First-principles data

## the gas-phase oxidative addition Ir(acac)(CO) + HCl → IrH(acac)Cl(CO), acac: acetylacetonate
collision theory for hard spheres 5 Å across results
remark: not checked against measurements; no saddle was found, and the real rate may be far lower; may be far slower at low pressure
log10 of an upper limit on the rate constant (cm³ molecule⁻¹ s⁻¹) at 100 °C in the high-pressure limit: -9.4
log10 of an upper limit on the rate constant (cm³ molecule⁻¹ s⁻¹) at 200 °C in the high-pressure limit: -9.4
log10 of an upper limit on the rate constant (cm³ molecule⁻¹ s⁻¹) at 300 °C in the high-pressure limit: -9.3
log10 of an upper limit on the rate constant (cm³ molecule⁻¹ s⁻¹) at 400 °C in the high-pressure limit: -9.3

## the gas-phase abstraction TiBr4 + SiCl3 → TiBr3 + SiBrCl3
collision theory for hard spheres 5 Å across results
remark: not checked against measurements; no saddle was found, and the real rate may be far lower; a second search found a slower path, over a saddle
log10 of an upper limit on the rate constant (cm³ molecule⁻¹ s⁻¹) at 100 °C in the high-pressure limit: -9.7
log10 of an upper limit on the rate constant (cm³ molecule⁻¹ s⁻¹) at 200 °C in the high-pressure limit: -9.6
log10 of an upper limit on the rate constant (cm³ molecule⁻¹ s⁻¹) at 300 °C in the high-pressure limit: -9.6
log10 of an upper limit on the rate constant (cm³ molecule⁻¹ s⁻¹) at 400 °C in the high-pressure limit: -9.5

## the gas-phase oxidative addition MoCp(CO)(NO) + SiH2Cl2 → MoH(SiHCl2)Cp(CO)(NO)
collision theory for hard spheres 5 Å across results
remark: not checked against measurements; no saddle was found, and the real rate may be far lower; may be far slower at low pressure
log10 of an upper limit on the rate constant (cm³ molecule⁻¹ s⁻¹) at 100 °C in the high-pressure limit: -9.6
log10 of an upper limit on the rate constant (cm³ molecule⁻¹ s⁻¹) at 200 °C in the high-pressure limit: -9.5
log10 of an upper limit on the rate constant (cm³ molecule⁻¹ s⁻¹) at 300 °C in the high-pressure limit: -9.5
log10 of an upper limit on the rate constant (cm³ molecule⁻¹ s⁻¹) at 400 °C in the high-pressure limit: -9.4

## gas-phase reaction between SiH2I2 and CH3 yielding SiH2I and CH3I by abstraction
collision-limit rate theory on PBE0-D3(BJ)//ωB97X-D3(BJ) results
remark: no saddle was found, and the real rate may be far lower; a second search found a slower path, over a saddle
log10 of an upper limit on the rate constant (cm³ molecule⁻¹ s⁻¹) at 100 °C in the high-pressure limit: -17.6
log10 of an upper limit on the rate constant (cm³ molecule⁻¹ s⁻¹) at 200 °C in the high-pressure limit: -15.7
log10 of an upper limit on the rate constant (cm³ molecule⁻¹ s⁻¹) at 300 °C in the high-pressure limit: -14.5
log10 of an upper limit on the rate constant (cm³ molecule⁻¹ s⁻¹) at 400 °C in the high-pressure limit: -13.6

## the gas-phase insertion InCl3 + SiF2 → In(SiClF2)Cl2
collision theory for hard spheres 5 Å across results
remark: not checked against measurements; no saddle was found, and the real rate may be far lower; may be far slower at low pressure
log10 of an upper limit on the rate constant (cm³ molecule⁻¹ s⁻¹) at 100 °C in the high-pressure limit: -9.5
log10 of an upper limit on the rate constant (cm³ molecule⁻¹ s⁻¹) at 200 °C in the high-pressure limit: -9.5
log10 of an upper limit on the rate constant (cm³ molecule⁻¹ s⁻¹) at 300 °C in the high-pressure limit: -9.4
log10 of an upper limit on the rate constant (cm³ molecule⁻¹ s⁻¹) at 400 °C in the high-pressure limit: -9.4

## the gas-phase oxidative addition RhCl(CO)2 + SiH2Cl2 → RhH(SiHCl2)Cl(CO)2
collision-limit rate theory on PBE0-D3(BJ)//ωB97X-D3(BJ) results
remark: the same calculation in ωB97M-V missed its lab check on rates; no saddle was found, and the real rate may be far lower; may be far slower at low pressure
log10 of an upper limit on the rate constant (cm³ molecule⁻¹ s⁻¹) at 100 °C in the high-pressure limit: -9.6
log10 of an upper limit on the rate constant (cm³ molecule⁻¹ s⁻¹) at 200 °C in the high-pressure limit: -9.5
log10 of an upper limit on the rate constant (cm³ molecule⁻¹ s⁻¹) at 300 °C in the high-pressure limit: -9.5
log10 of an upper limit on the rate constant (cm³ molecule⁻¹ s⁻¹) at 400 °C in the high-pressure limit: -9.5

## the gas-phase oxidative addition Ni(PF3)3 + SiH2Cl2 → NiH(SiHCl2)(PF3)3
collision-limit rate theory on PBE0-D3(BJ)//ωB97X-D3(BJ) results
remark: the same calculation in ωB97M-V missed its lab check on rates; no saddle was found, and the real rate may be far lower; may be far slower at low pressure; the bond is only partly broken in the product
log10 of an upper limit on the rate constant (cm³ molecule⁻¹ s⁻¹) at 100 °C in the high-pressure limit: -9.6
log10 of an upper limit on the rate constant (cm³ molecule⁻¹ s⁻¹) at 200 °C in the high-pressure limit: -9.6
log10 of an upper limit on the rate constant (cm³ molecule⁻¹ s⁻¹) at 300 °C in the high-pressure limit: -9.6
log10 of an upper limit on the rate constant (cm³ molecule⁻¹ s⁻¹) at 400 °C in the high-pressure limit: -9.9

## vapor-phase oxidative addition (OA) step IrCl3 + SiH4 → IrH(SiH3)Cl3
collision theory for hard spheres 5 Å across results
remark: not checked against measurements; no saddle was found, and the real rate may be far lower; needs a change of spin, so may be far slower; may be far slower at low pressure
decadic logarithm of an upper limit on the high-pressure rate constant k∞ (cm³ molecule⁻¹ s⁻¹) on the triplet potential energy surface at 100 °C: -9.4
decadic logarithm of an upper limit on the high-pressure rate constant k∞ (cm³ molecule⁻¹ s⁻¹) on the triplet potential energy surface at 200 °C: -9.3
decadic logarithm of an upper limit on the high-pressure rate constant k∞ (cm³ molecule⁻¹ s⁻¹) on the triplet potential energy surface at 300 °C: -9.3
decadic logarithm of an upper limit on the high-pressure rate constant k∞ (cm³ molecule⁻¹ s⁻¹) on the triplet potential energy surface at 400 °C: -9.3

## homogeneous gas reaction in which ScBr3 and BH3 swap ligands to yield ScHBr2 and BH2Br
collision-limit rate theory on PW6B95-D3(BJ)//ωB97X-D3(BJ) results
remark: not checked against measurements; no saddle was found, and the real rate may be far lower; the pair may be trapped as a complex
log10 of an upper limit on the rate constant (cm³ molecule⁻¹ s⁻¹) at 100 °C in the high-pressure limit: -26.5
log10 of an upper limit on the rate constant (cm³ molecule⁻¹ s⁻¹) at 200 °C in the high-pressure limit: -22.5
log10 of an upper limit on the rate constant (cm³ molecule⁻¹ s⁻¹) at 300 °C in the high-pressure limit: -19.8
log10 of an upper limit on the rate constant (cm³ molecule⁻¹ s⁻¹) at 400 °C in the high-pressure limit: -17.9

## gas-phase reaction between PtF6 and SiH3 yielding PtF5 and SiH3F by abstraction
collision theory for hard spheres 5 Å across results
remark: not checked against measurements; no saddle was found, and the real rate may be far lower; one step's saddle wasn't found in DFT
log10 of an upper limit on the rate constant (cm³ molecule⁻¹ s⁻¹) at 100 °C in the high-pressure limit: -9.4
log10 of an upper limit on the rate constant (cm³ molecule⁻¹ s⁻¹) at 200 °C in the high-pressure limit: -9.3
log10 of an upper limit on the rate constant (cm³ molecule⁻¹ s⁻¹) at 300 °C in the high-pressure limit: -9.3
log10 of an upper limit on the rate constant (cm³ molecule⁻¹ s⁻¹) at 400 °C in the high-pressure limit: -9.3

## vapor-phase conversion of ScBr3 to Sc(N(CH3)2)Br2 by ligand exchange with SiH3N(CH3)2 (byproduct SiH3Br)
collision-limit rate theory on PW6B95-D3(BJ)//ωB97X-D3(BJ) results
remark: not checked against measurements; no saddle was found, and the real rate may be far lower; the pair may be trapped as a complex
log10 of an upper limit on the rate constant (cm³ molecule⁻¹ s⁻¹) at 100 °C in the high-pressure limit: -15.4
log10 of an upper limit on the rate constant (cm³ molecule⁻¹ s⁻¹) at 200 °C in the high-pressure limit: -14.2
log10 of an upper limit on the rate constant (cm³ molecule⁻¹ s⁻¹) at 300 °C in the high-pressure limit: -13.4
log10 of an upper limit on the rate constant (cm³ molecule⁻¹ s⁻¹) at 400 °C in the high-pressure limit: -12.8

## protolytic elimination of HCl from NiCl2 + CH3OH to form Ni(CH3O)Cl in the gas phase
collision-limit rate theory on ωB97M-V//ωB97X-D3(BJ) results
remark: this method missed its lab check on rates; no saddle was found, and the real rate may be far lower
log10 of an upper limit on the rate constant (cm³ molecule⁻¹ s⁻¹) at 100 °C in the high-pressure limit: -16.7
log10 of an upper limit on the rate constant (cm³ molecule⁻¹ s⁻¹) at 200 °C in the high-pressure limit: -15.0
log10 of an upper limit on the rate constant (cm³ molecule⁻¹ s⁻¹) at 300 °C in the high-pressure limit: -13.9
log10 of an upper limit on the rate constant (cm³ molecule⁻¹ s⁻¹) at 400 °C in the high-pressure limit: -13.1

## gas-phase reaction Al(CH3CH(CH3)O)(CH3)2 + Si(OH)(CH3)(OSiH3)2 → Al(OSi(CH3)(OSiH3)2)(CH3)2 + CH3CH(CH3)OH, second reactant: a molecular model of a silanol beside a methyl; surface modeled: a low-k organosilicate
collision theory for hard spheres 5 Å across results
remark: not checked against measurements; no saddle was found, and the real rate may be far lower; the pair has a much lower bound form, so the molecule may stay on the site instead
log10 of an upper limit on the rate constant (cm³ molecule⁻¹ s⁻¹) at 100 °C in the high-pressure limit: -9.6
log10 of an upper limit on the rate constant (cm³ molecule⁻¹ s⁻¹) at 200 °C in the high-pressure limit: -9.5
log10 of an upper limit on the rate constant (cm³ molecule⁻¹ s⁻¹) at 300 °C in the high-pressure limit: -9.5
log10 of an upper limit on the rate constant (cm³ molecule⁻¹ s⁻¹) at 400 °C in the high-pressure limit: -9.5

## homogeneous gas reaction in which Ga(CH3)3 and AlCl3 swap ligands to yield Ga(CH3)2Cl and Al(CH3)Cl2
collision theory for hard spheres 5 Å across results
remark: not checked against measurements; no saddle was found, and the real rate may be far lower
log10 of an upper limit on the rate constant (cm³ molecule⁻¹ s⁻¹) at 100 °C in the high-pressure limit: -9.6
log10 of an upper limit on the rate constant (cm³ molecule⁻¹ s⁻¹) at 200 °C in the high-pressure limit: -9.5
log10 of an upper limit on the rate constant (cm³ molecule⁻¹ s⁻¹) at 300 °C in the high-pressure limit: -9.5
log10 of an upper limit on the rate constant (cm³ molecule⁻¹ s⁻¹) at 400 °C in the high-pressure limit: -9.4

## homogeneous gas reaction in which ZrF4 and Zn(C2H5)2 swap ligands to yield Zr(C2H5)F3 and Zn(C2H5)F
collision-limit rate theory on r²SCAN-D4//ωB97X-D3(BJ) results
remark: not checked against measurements; no saddle was found, and the real rate may be far lower
log10 of an upper limit on the rate constant (cm³ molecule⁻¹ s⁻¹) at 100 °C in the high-pressure limit: -22.7
log10 of an upper limit on the rate constant (cm³ molecule⁻¹ s⁻¹) at 200 °C in the high-pressure limit: -19.7
log10 of an upper limit on the rate constant (cm³ molecule⁻¹ s⁻¹) at 300 °C in the high-pressure limit: -17.7
log10 of an upper limit on the rate constant (cm³ molecule⁻¹ s⁻¹) at 400 °C in the high-pressure limit: -16.3

## insertion channel of the gas-phase SiCl2 + Al(CH3)2Cl reaction leading to Al(SiCl3)(CH3)2
collision-limit rate theory on r²SCAN-D4//ωB97X-D3(BJ) results
remark: the same calculation in ωB97M-V missed its lab check on rates; no saddle was found, and the real rate may be far lower; may be far slower at low pressure
log10 of an upper limit on the rate constant (cm³ molecule⁻¹ s⁻¹) at 100 °C in the high-pressure limit: -9.5
log10 of an upper limit on the rate constant (cm³ molecule⁻¹ s⁻¹) at 200 °C in the high-pressure limit: -9.4
log10 of an upper limit on the rate constant (cm³ molecule⁻¹ s⁻¹) at 300 °C in the high-pressure limit: -9.4
log10 of an upper limit on the rate constant (cm³ molecule⁻¹ s⁻¹) at 400 °C in the high-pressure limit: -9.4

## the gas-phase ligand exchange TiCl4 + AlI3 → TiCl3I + AlClI2
collision-limit rate theory on PW6B95-D3(BJ)//ωB97X-D3(BJ) results
remark: not checked against measurements; no saddle was found, and the real rate may be far lower
log10 of an upper limit on the rate constant (cm³ molecule⁻¹ s⁻¹) at 100 °C in the high-pressure limit: -9.7
log10 of an upper limit on the rate constant (cm³ molecule⁻¹ s⁻¹) at 200 °C in the high-pressure limit: -9.7
log10 of an upper limit on the rate constant (cm³ molecule⁻¹ s⁻¹) at 300 °C in the high-pressure limit: -9.7
log10 of an upper limit on the rate constant (cm³ molecule⁻¹ s⁻¹) at 400 °C in the high-pressure limit: -9.6

## homogeneous gas reaction in which TaBr5 and BH3 swap ligands to yield TaHBr4 and BH2Br
collision-limit rate theory on ωB97M-V//ωB97X-D3(BJ) results
remark: not checked against measurements; no saddle was found, and the real rate may be far lower
log10 of an upper limit on the rate constant (cm³ molecule⁻¹ s⁻¹) at 100 °C in the high-pressure limit: -10.8
log10 of an upper limit on the rate constant (cm³ molecule⁻¹ s⁻¹) at 200 °C in the high-pressure limit: -10.2
log10 of an upper limit on the rate constant (cm³ molecule⁻¹ s⁻¹) at 300 °C in the high-pressure limit: -9.8
log10 of an upper limit on the rate constant (cm³ molecule⁻¹ s⁻¹) at 400 °C in the high-pressure limit: -9.6

## homogeneous gas reaction in which Al(CH3)2Cl and AlH3 swap ligands to yield AlH(CH3)2 and AlH2Cl
collision-limit rate theory on CCSD(T)//ωB97X-D3(BJ) results
remark: not checked against measurements; no saddle was found, and the real rate may be far lower; the pair may be trapped as a complex
log10 of an upper limit on the rate constant (cm³ molecule⁻¹ s⁻¹) at 100 °C in the high-pressure limit: -10.0
log10 of an upper limit on the rate constant (cm³ molecule⁻¹ s⁻¹) at 200 °C in the high-pressure limit: -9.8
log10 of an upper limit on the rate constant (cm³ molecule⁻¹ s⁻¹) at 300 °C in the high-pressure limit: -9.6
log10 of an upper limit on the rate constant (cm³ molecule⁻¹ s⁻¹) at 400 °C in the high-pressure limit: -9.5

## homogeneous gas reaction in which Al(CH3)2Cl and AlH3 swap ligands to yield AlH(CH3)Cl and AlH2(CH3)
collision-limit rate theory on CCSD(T)//ωB97X-D3(BJ) results
remark: not checked against measurements; no saddle was found, and the real rate may be far lower; the pair may be trapped as a complex
log10 of an upper limit on the rate constant (cm³ molecule⁻¹ s⁻¹) at 100 °C in the high-pressure limit: -9.5
log10 of an upper limit on the rate constant (cm³ molecule⁻¹ s⁻¹) at 200 °C in the high-pressure limit: -9.4
log10 of an upper limit on the rate constant (cm³ molecule⁻¹ s⁻¹) at 300 °C in the high-pressure limit: -9.3
log10 of an upper limit on the rate constant (cm³ molecule⁻¹ s⁻¹) at 400 °C in the high-pressure limit: -9.3

## gas-phase ligand exchange AlH(CH3)2 + AlH(CH3)2 → AlH2(CH3) + Al(CH3)3
collision-limit rate theory on r²SCAN-D4//ωB97X-D3(BJ) results
remark: not checked against measurements; no saddle was found, and the real rate may be far lower; the pair may be trapped as a complex
log10 of an upper limit on the rate constant (cm³ molecule⁻¹ s⁻¹) at 100 °C in the high-pressure limit: -10.2
log10 of an upper limit on the rate constant (cm³ molecule⁻¹ s⁻¹) at 200 °C in the high-pressure limit: -10.2
log10 of an upper limit on the rate constant (cm³ molecule⁻¹ s⁻¹) at 300 °C in the high-pressure limit: -10.1
log10 of an upper limit on the rate constant (cm³ molecule⁻¹ s⁻¹) at 400 °C in the high-pressure limit: -10.1

## the gas-phase oxidative addition Ir(acac)(CO) + SiH4 → IrH(SiH3)(acac)(CO), acac: acetylacetonate
collision theory for hard spheres 5 Å across results
remark: not checked against measurements; no saddle was found, and the real rate may be far lower; may be far slower at low pressure
log10 of an upper limit on the rate constant (cm³ molecule⁻¹ s⁻¹) at 100 °C in the high-pressure limit: -9.4
log10 of an upper limit on the rate constant (cm³ molecule⁻¹ s⁻¹) at 200 °C in the high-pressure limit: -9.3
log10 of an upper limit on the rate constant (cm³ molecule⁻¹ s⁻¹) at 300 °C in the high-pressure limit: -9.3
log10 of an upper limit on the rate constant (cm³ molecule⁻¹ s⁻¹) at 400 °C in the high-pressure limit: -9.3

## gas-phase ligand exchange Sc(N(CH3)2)3 + AlH3 → ScH(N(CH3)2)2 + AlH2(N(CH3)2)
collision-limit rate theory on r²SCAN-D4//ωB97X-D3(BJ) results
remark: not checked against measurements; no saddle was found, and the real rate may be far lower; the pair may be trapped as a complex
log10 of an upper limit on the rate constant (cm³ molecule⁻¹ s⁻¹) at 100 °C in the high-pressure limit: -9.4
log10 of an upper limit on the rate constant (cm³ molecule⁻¹ s⁻¹) at 200 °C in the high-pressure limit: -9.4
log10 of an upper limit on the rate constant (cm³ molecule⁻¹ s⁻¹) at 300 °C in the high-pressure limit: -9.3
log10 of an upper limit on the rate constant (cm³ molecule⁻¹ s⁻¹) at 400 °C in the high-pressure limit: -9.3

## gas-phase protolysis Ni(tmeda)Cl2 + N2H4 → Ni(NH2NH)(tmeda)Cl + HCl, tmeda: tetramethylethylenediamine
collision-limit rate theory on PBE0-D3(BJ)//ωB97X-D3(BJ) results
remark: the same calculation in ωB97M-V missed its lab check on rates; no saddle was found, and the real rate may be far lower; a ground state's spin is unsure
log10 of an upper limit on the rate constant (cm³ molecule⁻¹ s⁻¹) at 100 °C in the high-pressure limit: -30.3
log10 of an upper limit on the rate constant (cm³ molecule⁻¹ s⁻¹) at 200 °C in the high-pressure limit: -26.0
log10 of an upper limit on the rate constant (cm³ molecule⁻¹ s⁻¹) at 300 °C in the high-pressure limit: -23.2
log10 of an upper limit on the rate constant (cm³ molecule⁻¹ s⁻¹) at 400 °C in the high-pressure limit: -21.2

## the gas-phase protolysis SnCl2 + N2H4 → Sn(NH2NH)Cl + HCl
collision-limit rate theory on PBE0-D3(BJ)//ωB97X-D3(BJ) results
remark: the same calculation in ωB97M-V missed its lab check on rates; no saddle was found, and the real rate may be far lower
log10 of an upper limit on the rate constant (cm³ molecule⁻¹ s⁻¹) at 100 °C in the high-pressure limit: -20.8
log10 of an upper limit on the rate constant (cm³ molecule⁻¹ s⁻¹) at 200 °C in the high-pressure limit: -18.5
log10 of an upper limit on the rate constant (cm³ molecule⁻¹ s⁻¹) at 300 °C in the high-pressure limit: -17.0
log10 of an upper limit on the rate constant (cm³ molecule⁻¹ s⁻¹) at 400 °C in the high-pressure limit: -15.9

## homogeneous gas reaction in which ZrCl4 and AlI3 swap ligands to yield ZrCl3I and AlClI2
collision-limit rate theory on CCSD(T)//ωB97X-D3(BJ) results
remark: not checked against measurements; no saddle was found, and the real rate may be far lower
log10 of an upper limit on the rate constant (cm³ molecule⁻¹ s⁻¹) at 100 °C in the high-pressure limit: -9.8
log10 of an upper limit on the rate constant (cm³ molecule⁻¹ s⁻¹) at 200 °C in the high-pressure limit: -9.7
log10 of an upper limit on the rate constant (cm³ molecule⁻¹ s⁻¹) at 300 °C in the high-pressure limit: -9.7
log10 of an upper limit on the rate constant (cm³ molecule⁻¹ s⁻¹) at 400 °C in the high-pressure limit: -9.7

## the gas-phase protolysis ScCl3 + HI → ScCl2I + HCl
collision-limit rate theory on CCSD(T)//ωB97X-D3(BJ) results
remark: the same calculation in ωB97M-V missed its lab check on rates; no saddle was found, and the real rate may be far lower
log10 of an upper limit on the rate constant (cm³ molecule⁻¹ s⁻¹) at 100 °C in the high-pressure limit: -10.5
log10 of an upper limit on the rate constant (cm³ molecule⁻¹ s⁻¹) at 200 °C in the high-pressure limit: -10.2
log10 of an upper limit on the rate constant (cm³ molecule⁻¹ s⁻¹) at 300 °C in the high-pressure limit: -10.0
log10 of an upper limit on the rate constant (cm³ molecule⁻¹ s⁻¹) at 400 °C in the high-pressure limit: -9.9

## vapor-phase oxidative addition (OA) step W(CO)5 + SiH4 → WH(SiH3)(CO)5
collision theory for hard spheres 5 Å across results
remark: not checked against measurements; no saddle was found, and the real rate may be far lower; one step's saddle wasn't found in DFT; may be far slower at low pressure
log10 of an upper limit on the rate constant (cm³ molecule⁻¹ s⁻¹) at 100 °C in the high-pressure limit: -9.4
log10 of an upper limit on the rate constant (cm³ molecule⁻¹ s⁻¹) at 200 °C in the high-pressure limit: -9.3
log10 of an upper limit on the rate constant (cm³ molecule⁻¹ s⁻¹) at 300 °C in the high-pressure limit: -9.3
log10 of an upper limit on the rate constant (cm³ molecule⁻¹ s⁻¹) at 400 °C in the high-pressure limit: -9.3

## homogeneous gas reaction in which TiI4 and AlH3 swap ligands to yield TiHI3 and AlH2I
collision-limit rate theory on CCSD(T)//ωB97X-D3(BJ) results
remark: not checked against measurements; no saddle was found, and the real rate may be far lower; a second search found a slower path, over a saddle
log10 of an upper limit on the rate constant (cm³ molecule⁻¹ s⁻¹) at 100 °C in the high-pressure limit: -11.4
log10 of an upper limit on the rate constant (cm³ molecule⁻¹ s⁻¹) at 200 °C in the high-pressure limit: -10.5
log10 of an upper limit on the rate constant (cm³ molecule⁻¹ s⁻¹) at 300 °C in the high-pressure limit: -9.9
log10 of an upper limit on the rate constant (cm³ molecule⁻¹ s⁻¹) at 400 °C in the high-pressure limit: -9.6

## gas-phase oxidative addition IrCp + SiH2Cl2 → IrH(SiHCl2)Cp
collision theory for hard spheres 5 Å across results
remark: not checked against measurements; no saddle was found, and the real rate may be far lower; needs a change of spin, so may be far slower; may be far slower at low pressure
upper limit on log10 of the high-pressure limiting rate coefficient in cm³ molecule⁻¹ s⁻¹ for the singlet channel at 100 °C: -9.6
upper limit on log10 of the high-pressure limiting rate coefficient in cm³ molecule⁻¹ s⁻¹ for the singlet channel at 200 °C: -9.5
upper limit on log10 of the high-pressure limiting rate coefficient in cm³ molecule⁻¹ s⁻¹ for the singlet channel at 300 °C: -9.5
upper limit on log10 of the high-pressure limiting rate coefficient in cm³ molecule⁻¹ s⁻¹ for the singlet channel at 400 °C: -9.5

## homogeneous gas reaction in which TiBr4 and AlCl3 swap ligands to yield TiBr3Cl and AlBrCl2
collision-limit rate theory on PBE0-D3(BJ)//ωB97X-D3(BJ) results
remark: not checked against measurements; no saddle was found, and the real rate may be far lower
log10 of an upper limit on the rate constant (cm³ molecule⁻¹ s⁻¹) at 100 °C in the high-pressure limit: -9.7
log10 of an upper limit on the rate constant (cm³ molecule⁻¹ s⁻¹) at 200 °C in the high-pressure limit: -9.6
log10 of an upper limit on the rate constant (cm³ molecule⁻¹ s⁻¹) at 300 °C in the high-pressure limit: -9.6
log10 of an upper limit on the rate constant (cm³ molecule⁻¹ s⁻¹) at 400 °C in the high-pressure limit: -9.6

## homogeneous gas reaction in which HfCl4 and AlH3 swap ligands to yield HfHCl3 and AlH2Cl
collision-limit rate theory on CCSD(T)//ωB97X-D3(BJ) results
remark: not checked against measurements; no saddle was found, and the real rate may be far lower
log10 of an upper limit on the rate constant (cm³ molecule⁻¹ s⁻¹) at 100 °C in the high-pressure limit: -13.1
log10 of an upper limit on the rate constant (cm³ molecule⁻¹ s⁻¹) at 200 °C in the high-pressure limit: -12.0
log10 of an upper limit on the rate constant (cm³ molecule⁻¹ s⁻¹) at 300 °C in the high-pressure limit: -11.2
log10 of an upper limit on the rate constant (cm³ molecule⁻¹ s⁻¹) at 400 °C in the high-pressure limit: -10.7